DFT results

formula & system & method & remark & isotropic hyperfine parameter a(⁶⁹Ga) [MHz] & Ga-69 dipolar hyperfine constant A_dip (A∥ = A_iso + 2A_dip) [MHz] \\
\hline
GaN & nearest-neighbor B_Ga–Be_i pair, charge +1, spin 1/2, about Cs symmetry, nucleus: Ga with 4 N at 1.91 to 2.11 Å and 1 Be at 2.54 Å, 3.45 Å from the atom with the most spin, mean of 2 alike & HSE06 & this charge is never the stable one; the isotropic part lacks core polarization & 25.0 & 1.84 \\